DFT results

α-cristobalite SiO2(101) surface with 4.9 single silanol groups per nm², O atom (in H5O3Si2; bonded to 2 O) of the adsorbed product of the step O-SiH2(SiH3)* + O3 → O-SiH(SiH3)(OOOH)* (earlier: Si3H8 binds at O-H and loses SiH3 as SiH4), surface concentration Γ = 0.61 nm⁻² by r2SCAN+rVV10 (remark: the product may have lower forms) → lower end of the O–O bond-length range 1.41 Å, upper end of the O–O bond-length range 1.48 Å, vertical distance above the highest heavy atom of the adsorbate-free surface 2.2 Å
hydroxylated β-Ga2O3(010) at a terminal OH coverage of 5.8 nm⁻² and a bridging OH coverage of 5.8 nm⁻², O atom (in C2H6GaO3; bonded to 2 O; accepting an H bond from O) of the adsorbed product of the step O-GaMe2* + O3 → O-GaMe(OOOMe)* (earlier: GaMe3 binds at O-H and loses Me as CH4), surface concentration Γ = 0.73 nm⁻² by r2SCAN+rVV10 (remark: the product may have lower forms) → lower end of the O–O bond-length range 1.41 Å, upper end of the O–O bond-length range 1.47 Å, H···A distance as acceptor A in O–H···A 2.09 Å, vertical distance above the highest heavy atom of the adsorbate-free surface 0.5 Å